First-principles data

Q: What does rev-vdW-DF2 give for Ni₇PdGeSi₇ (Pm, monoclinic)?
A: The density of states N(E) averaged over approximately EF ± 0.4 eV is 0.295 states/eV per atom.

Q: What does HSE06 give for O-site Cl (5-fold site) in Rb₂Sb₂Al₂O₇ (P3̄m1, trigonal) (on 1 of 14 sublattice sites)?
A: The computed width of the largest electronic gap close to EF is 2.057 eV, the computed energy gap between occupied and unoccupied states is 1.545 eV, the M_tot per cell is 1 μB and the maximum local spin moment is 0.504 μB.

Task: estimate the vdW-DF2 result for MgY2CoO6 (R-3) (remark: doubtful: it includes the strain energy of another functional's geometry).
Answer: ΔEf -2.92 eV atom⁻¹

Q: What does HSE06 give for a neutral Zr-on-Ti antisite in Zr3Ti2N5 (I4/mmm) (50-atom cell, from the pure elements) (remark: doubtful: it includes the strain energy of another functional's geometry)?
A: The defect formation energy is -0.46 eV.

Q: What does PBEsol give for Ag₆Ba₂As₅ (I4/mmm, tetragonal)?
A: The a is 4.513 Å, the length of lattice vector c is 27.83 Å, the mass density is 7.598 g/cm3, the mean nearest-neighbor separation is 2.749 Å and the smallest interatomic separation is 2.520 Å.

Task: estimate the HSE06 result for an ordered Na₀.₈Li₀.₂I(100) slab (Immm, orthorhombic) (d_slab = 4.4 Å).
Answer: computed minimum direct energy gap 4.530 eV

Q: What does r²SCAN+SOC give for a Sn₄AgPd(101) slab (P4/mmm, tetragonal) (d_slab = 7.6 Å) (remark: doubtful)?
A: The density of states N(E) averaged over approximately EF ± 0.2 eV is 0.365 states/eV per atom.

Q: What does r²SCAN+D3(BJ) give for the neutral Mo vacancy (site 1 of 4) in ordered MoS₀.₇₅Se₀.₇₅Te₀.₅ (Cm, monoclinic) (24 atoms/cell)?
A: The avg. 1NN radial relaxation around the defect (+ outward, − inward) is 0.064 Å and the largest displacement of a host atom is 0.435 Å.